DFT results

the reaction SiClI2* → SiClI* + I* on Si-terminated TaSi2(10-12) was studied in harmonic transition-state theory on r2SCAN+rVV10//rev-vdW-DF2 (remark: the same calculation in rev-vdW-DF2 missed its lab check on barriers; the surface itself rearranges), where its lg(k_rev/s⁻¹) at 300 °C, site-normalised, unit coverages equals 7.5.
Within DFT (r2SCAN), an adsorbed Si atom on Si-terminated LaSi2(101) (ThSi2 structure) (surface atoms displaced to the lowest-energy structure found in the as-cut cell) (remark: this method missed its lab check on pure metals' adatoms; a lower path may exist) is found to have an Em∥, migration barrier in the [010] direction of 0.51 eV, an activation energy Q for [010] diffusion, formation plus migration, at exact stoichiometry and 300 °C of 0.77 eV, a migration barrier across [010] of 1.15 eV, a sum of formation and migration energies for diffusion across [010], stoichiometric composition at 300 °C of 1.41 eV and a barrier height for diffusion across [010] (lowest metastable state on the path taken as zero) of 0.66 eV.
Within ωB97M-V/SMD//B3LYP-D4, the aqueous cleavage of the Si-Si bond of Si(SiH3)(OH)2-SiH3 (a cluster model of silicon) by water (helped by H3PO4) (3 further explicit waters, etchant at 1 mol/L, direct path with no adduct) (remark: this method missed its lab check) is found to have a Gibbs free energy of the reactant complex relative to the separated reactants at 25 °C of 17.4 kJ/mol, a G(TS1) − G(separated reactants) for Si–O formation, Si–Si cleavage and H transfer at 25 °C of 93.5 kJ/mol, a G_rel of the intermediate after bond scission and attachment of a new group to the center (25 °C, reference: separated reactants) of 85.1 kJ/mol, a TS2 free energy vs. free reactants (3 H transfers, 25 °C) of 92.3 kJ/mol and a Gibbs energy ΔG of the post-reactive complex relative to the reactants at infinite separation (25 °C) of -98.3 kJ/mol.
Within scalar-relativistic r2SCAN, a single gas-phase pair of neutral Ga and Bi atoms (Ga → Bi (at rest), vs. E_lab, classical scattering on the repulsive part of V(r), lowest state found) (remark: not checked against measurements) is found to have a nuclear stopping power per unit atomic number density at 133 eV of 243 eV Å², a nuclear stopping power per unit atomic number density at 400 eV of 476 eV Å², a nuclear stopping power per unit atomic number density at 1334 eV of 911 eV Å² and a nuclear stopping power per unit atomic number density at 4001 eV of 1500 eV Å².
The band of the twist of NH2 bonded to Hf and Si (one mode per cell) at the reacting site after the step N-H* + HfCl4 → N-HfCl3* + HCl on Si(100)-(2×1), with one NH2 and one H on each dimer, and every NH2 on the same side of the row (1.2 nm² cell) was studied in r2SCAN+rVV10 (remark: not checked against measurements; this method's intensities are noisy on Si and Ge, and weak ones by twofold or more; the product may have lower forms), where its IR band intensity per simulation cell (electric field along the surface normal) equals 0.1 km/mol.
the gas-phase dissociative ionization e⁻ + VO(OH)3 → V(OH)3 + O⁺ + 2 e⁻ was studied in ωB97M-V//ωB97X-D3(BJ) (remark: not checked against measurements; unsure, as CCSD(T) disagrees), where its thermochemical onset at 0 K equals 19.47 eV.
gaseous Si(vinyl)2⁺ (doublet, cation of: divinylsilicon) was studied in ωB97X-D3(BJ), where its charge on the Si atom from Hirshfeld population analysis (HPA) equals 0.64 e, its Hirshfeld charge on each vinyl ligand equals 0.18 e, its Hirshfeld ρs(Si) equals 0.75 and its Hirshfeld spin population on each vinyl ligand equals 0.12.
Within hybrid DFT (HSE06), Al on Si's site next to a vacancy of N in Si2N2O in Cmc21 (charge +1, spin 1/2, about C1 symmetry, nucleus: N with 3 Si at 1.69 to 1.75 Å, 3.23 Å from the atom with the most spin) (remark: this charge is never the stable one; not fully relaxed) is found to have an isotropic hyperfine parameter A_iso of ¹⁴N of 10.9 MHz, a ¹⁴N anisotropic hyperfine constant b (A∥ = a + 2b) of 4.76 MHz, a ¹⁴N nuclear quadrupole coupling constant of -1.80 MHz, an EFG asymmetry parameter η of 0.31, an integrated spin magnetization in the atom's Voronoi volume of 0.086 electrons and a s-orbital spin population in the atom's PAW sphere of 0.005 electrons.
the gas-phase dissociative ionization e⁻ + SbH2(NMe2) → SbH(NMe2) + H⁺ + 2 e⁻ was studied in B2GP-PLYP-D3(BJ)//ωB97X-D3(BJ) (remark: not checked against measurements), where its thermochemical onset at 0 K equals 16.13 eV.
Within r2SCAN+rVV10, the reaction RuO4 → RuO3* + O* at a full inhibitor layer of acetylacetone (enol) (bound by Hacac → C5H7O2* + ½ H2; 2.5 per nm²), less one molecule per cell, on bare Ru(0001) slab (1.57 nm² of surface per supercell) (remark: not checked against measurements) is found to have an energy of the transition state with respect to the separated reactants of -5.17 eV and a ΔETS = ETS(with inhibitor) − ETS(without inhibitor), best site on each surface of 0.09 eV.
C_i in sapphire (Al2O3) (M_tot = 0 μ_B at q = 0, M_tot = 1 μ_B at q = -1) was studied in DD-r2SCAN (remark: a lower electronic state was found), where its (0/−) acceptor level above the valence band equals 5.89 eV and its (0/−) acceptor level below the conduction band equals 4.26 eV.
the protolytic elimination of CH4 from SiCl(CH3)3 + N2H4 to form SiCl(CH3)2(NHNH2) in the gas phase was studied in ωB97X-D3(BJ), where its ΔS_rxn at 298 K and 1 bar equals -12.2 J/(mol K) and its zero-point energy correction to the reaction enthalpy equals -3.6 kJ/mol.